Simulation summary

The surface step with line direction [010] on the (100) plane of rhodium (Rh) (Fm3̄m) (unreconstructed, one layer high) was studied in RPBE on rescaled PBEsol geometries (remark: not checked against measurements; not resolved from the numerical error), where its step-step repulsion coefficient A (in an energy per length of A/w² for terraces of width w) equals 58 meV Å.